Computed values

At the r2SCAN level, Pd6Ge2Sb in P-62m shows an absorption of a small sphere in water (400 to 700 nm) of 18 μm²/μm³ and an absorption of a small sphere in water (700 to 1350 nm) of 5.4 μm²/μm³. At the r2SCAN level, TbNiAl4 in Cmcm shows an absorption of a small sphere in water (400 to 700 nm) of 12 μm²/μm³ and an absorption of a small sphere in water (700 to 1350 nm) of 4.8 μm²/μm³. According to r2SCAN, Cr2GeS4 in Fd-3m has an absorption of a small sphere in water (400 to 700 nm) of 11 μm²/μm³ and an absorption of a small sphere in water (700 to 1350 nm) of 6.6 μm²/μm³. According to r2SCAN, Pd6Au5Ge in Immm has an absorption of a small sphere in water (400 to 700 nm) of 21 μm²/μm³ and an absorption of a small sphere in water (700 to 1350 nm) of 4.5 μm²/μm³. According to r2SCAN, Y8Si11 in Imm2 has an absorption of a small sphere in water (400 to 700 nm) of 15 μm²/μm³ and an absorption of a small sphere in water (700 to 1350 nm) of 4.6 μm²/μm³. At the r2SCAN level, Lu3TlC in Pm-3m shows an absorption of a small sphere in water (400 to 700 nm) of 11 μm²/μm³ and an absorption of a small sphere in water (700 to 1350 nm) of 3.5 μm²/μm³. At the r2SCAN level, SrRhGe in P213 shows an absorption of a small sphere in water (400 to 700 nm) of 23 μm²/μm³ and an absorption of a small sphere in water (700 to 1350 nm) of 7.3 μm²/μm³. According to r2SCAN, La2Ir in Pnma has an absorption of a small sphere in water (400 to 700 nm) of 14 μm²/μm³ and an absorption of a small sphere in water (700 to 1350 nm) of 6.7 μm²/μm³.